When C6H9BrN2S2 [C2/c] is calculated with PBEsol+D3(BJ), the theoretical minimum direct band gap is 2.304 eV.
We ran r2SCAN on TaNb3Co4P4 [Pm] (at 9 GPa) and found that its N(E) within ~0.4 eV of E_F is 0.652 states/eV per atom.
When PF3 [P63] (at 1 GPa) is calculated with LDA (remark: doubtful), the m_e* is 2.01 m_e.
When In5GaP4Sb2 [Pm] is calculated with HSE06, the theoretical minimum direct band gap is 0.266 eV.
When PdNi2Si2 [I4/mmm] (at 2 GPa) is calculated with PBEsol, the V/N is 12.6 Å3/atom.
When Ti3MoRu3Co [P4mm] (+3% biaxial strain in the (100) plane) is calculated with PBEsol, the N(E) within ~0.2 eV of E_F is 0.614 states/eV per atom, the spin polarization P close to the Fermi level is -11.18 %, the maximum atom-resolved spin moment is 1.264 μ_B, the E_strain is 31.21 meV atom⁻¹ and the average of the two in-plane principal stresses (tension taken as positive) is 11.70 GPa.
When Zn7Cu [Fmmm] is calculated with PBEsol, the N(E) within ~0.2 eV of E_F is 0.297 states/eV per atom.
When Cu2MgSiSSe3 [Cm] (on the lattice of Cu2MnSiSSe3) is calculated with LC-ωPBE (remark: doubtful: the result may have an error that comes from the set-up or the analysis), the strong-absorption edge at α = 10 × 10⁴ cm⁻¹ is 7.615 eV.